PET-MAD-S 1.6 (machine-learned potential) predicts that Ba2TiSnO6 (P4/mmm) (-0.8% biaxial strain in the (100) plane) has a volume of 13 Å³ per atom.